{"formula": "unsupported 8-cation-layer (101) slab cleaved from ferroelectric o-HfO2 (Pca21)", "case": "polar axis [001], H2O-covered surfaces (3 H2O/36 Å² each)", "xc": "LDA on r2SCAN+rVV10 geometries", "remark": "not checked against measurements; it may have no barrier to the lower form; sensitive to the arrangement of H; only metastable", "E_vac(P+ face) − E_vac(P− face) [eV]": -2.81}
{"formula": "atomic C coadsorbed with 6.0 preadsorbed N atoms per nm² on Rh(111)", "case": "periodic surface cell of 1.01 square nanometres", "xc": "rev-vdW-DF2", "remark": "the layer has a lower arrangement that the search missed", "Bader charge on the adsorbate (net) [e]": -0.33, "Δφ on adsorption [eV]": 0.08, "highest adsorbate normal-mode frequency (harmonic approximation) [cm-1]": 626}
{"formula": "CoSi2", "case": "close-packed A-step edge (square microfacet) on the (111) face, CaF2-type, no reconstruction, vicinal (112) with 8.7 Å wide terraces ending in a complete Si-Co-Si trilayer, step one trilayer high, lowest-energy edge (PBEsol, mid-range μ), minimum edge CN = 5 on Si, +1 Si per period vs. bulk plus terraces", "xc": "r2SCAN+rVV10 on rescaled PBEsol geometries", "remark": "such dipoles came out smaller than the few measured ones", "electric dipole moment of one repeat length of step (positive for work function change ΔΦ < 0) [D]": 0.335}
{"formula": "aqueous conversion of [Co(C4H3O6)(H2O)3]⁻ (octahedral, quartet, ligand bound by 1 alcohol O, 1 alcohol OH and 1 carboxyl O, protonated at coordinated alcohol O) to [Co(C4H3O6)(H2O)4]⁻ (octahedral, quartet, ligand bound by 1 alcohol O and 1 alcohol OH, protonated at coordinated alcohol O)", "case": "balanced by liquid water; ligand, in any protonation state: L-tartrate", "xc": "LC-ωPBE-D3(BJ)/SMD//B3LYP-D4 with no outer waters", "remark": "not checked against measurements", "standard Gibbs free energy change at 25 °C [kJ/mol]": 18.8}
{"formula": "alpha-quartz SiO2", "case": "P atom occupying an O lattice site, charge 0, spin 1/2, about C1 symmetry, nucleus: O with 2 Si at 1.61 to 1.62 Å, 3.35 Å from the atom with the most spin", "xc": "DD-PBE0 on HSE06 geometries", "isotropic hyperfine interaction with the oxygen-17 nucleus [MHz]": -9.38, "uniaxial hyperfine constant b of the oxygen-17 nucleus (A∥ = a + 2b) [MHz]": -1.56, "¹⁷O CQ [MHz]": -5.54, "spin-up minus spin-down electron count in the atom's Voronoi cell [electrons]": 0.021}
{"formula": "gaseous Ta(SiCl3)Cl4", "case": "name: tetrachloro(trichlorosilyl)tantalum", "xc": "binary-encounter-Bethe (BEB) theory on Hartree-Fock orbitals with an ωB97M-V threshold", "remark": "not checked against measurements; Hartree-Fock's electronic state may differ from DFT's", "σ_ion (total, electron impact, 70 eV) [Å²]": 26.3, "σ_ion (total, electron impact, 100 eV) [Å²]": 25.5, "σ_ion (total, electron impact, 200 eV) [Å²]": 19.9, "σ_ion (total, electron impact, 500 eV) [Å²]": 11.5, "σ_ion (total, electron impact, 1000 eV) [Å²]": 6.91}
{"formula": "Au", "sg": "Fm-3m", "case": "Pd_Au at the (111) intrinsic stacking fault", "xc": "r2SCAN (VASP)", "remark": "not checked against measurements", "E_seg at the site nearest the fault plane, negative for binding [eV]": 0.059, "segregation energy at the lowest-energy site near the fault (negative = bound) [eV]": 0.005}
{"formula": "the gas-phase reaction CuCp2 + H2O → CuCp(OH) + CpH", "xc": "ωB97M(2)//PBE0-D3(BJ)", "remark": "not checked against measurements", "reaction enthalpy change, ΔH_rxn (298 K) [kJ/mol]": 74.5}